[r2SCAN+rVV10] MnTa2O6 (P42/mnm): E_form = -2.93 eV per atom
[r2SCAN+rVV10] Li2ThF6 (P321, no. 150): E_form = -3.88 eV per atom